First-principles data

Calculations on In3ScO6 (R3, rhombohedral) (-3% uniaxial strain along [0001]) with DFT-PBEsol yield an energy relative to the unstrained cell of 5.751 meV/atom and a uniaxial stress, positive in tension of -4.638 GPa.